First-principles data

With DFT-PBEsol, we obtain for a single Cu adatom at a B step (with a triangular microfacet), with Sn in every second site of its edge, of Cu(111) (remark: the adatom is metastable, as it's lower once it enters or rearranges the surface; the added element's arrangement is assumed) an energy at the step's foot relative to the terrace of -0.587 eV.

With RPBE, we obtain for Ru adatom on Ru(0001) at a B step with a triangular microfacet and Ge at every third edge site (remark: the adatom is metastable, as it's lower once it enters or rearranges the surface; functionals disagree on its spin; the added element's arrangement is assumed) an energy at the step's foot relative to the terrace of -0.336 eV.